{"formula": "gaseous B(NH3)", "case": "name: ammineboron", "xc": "binary-encounter-Bethe (BEB) theory on G0W0 levels//ωB97X-D3(BJ)", "remark": "not checked against measurements", "electron-impact total ionization cross section (TICS) at 8 eV [Å²]": 0.599, "electron-impact total ionization cross section (TICS) at 10 eV [Å²]": 1.40, "electron-impact total ionization cross section (TICS) at 12 eV [Å²]": 2.18, "electron-impact total ionization cross section (TICS) at 15 eV [Å²]": 3.06, "electron-impact total ionization cross section (TICS) at 20 eV [Å²]": 4.15, "electron-impact total ionization cross section (TICS) at 30 eV [Å²]": 5.66}
{"formula": "gaseous CrH", "case": "name: chromium monohydride", "xc": "binary-encounter-Bethe (BEB) theory on G0W0 levels//ωB97X-D3(BJ)", "remark": "not checked against measurements", "electron-impact total ionization cross section (TICS) at 8 eV [Å²]": 0.0418, "electron-impact total ionization cross section (TICS) at 10 eV [Å²]": 0.483, "electron-impact total ionization cross section (TICS) at 12 eV [Å²]": 1.23, "electron-impact total ionization cross section (TICS) at 15 eV [Å²]": 2.20, "electron-impact total ionization cross section (TICS) at 20 eV [Å²]": 3.35, "electron-impact total ionization cross section (TICS) at 30 eV [Å²]": 4.61}
{"formula": "gaseous Ru(C6H6)", "case": "name: (benzene)ruthenium", "xc": "binary-encounter-Bethe (BEB) theory on G0W0 levels//ωB97X-D3(BJ)", "remark": "not checked against measurements", "electron-impact total ionization cross section (TICS) at 8 eV [Å²]": 0.987, "electron-impact total ionization cross section (TICS) at 10 eV [Å²]": 2.67, "electron-impact total ionization cross section (TICS) at 12 eV [Å²]": 4.49, "electron-impact total ionization cross section (TICS) at 15 eV [Å²]": 7.47, "electron-impact total ionization cross section (TICS) at 20 eV [Å²]": 12.3, "electron-impact total ionization cross section (TICS) at 30 eV [Å²]": 18.6}
{"formula": "gaseous Cu(MeCp)2", "case": "name: bis(methylcyclopentadienyl)copper", "xc": "binary-encounter-Bethe (BEB) theory on G0W0 levels//ωB97X-D3(BJ)", "remark": "not checked against measurements", "electron-impact total ionization cross section (TICS) at 8 eV [Å²]": 0.215, "electron-impact total ionization cross section (TICS) at 10 eV [Å²]": 1.35, "electron-impact total ionization cross section (TICS) at 12 eV [Å²]": 2.73, "electron-impact total ionization cross section (TICS) at 15 eV [Å²]": 6.07, "electron-impact total ionization cross section (TICS) at 20 eV [Å²]": 12.8, "electron-impact total ionization cross section (TICS) at 30 eV [Å²]": 22.8}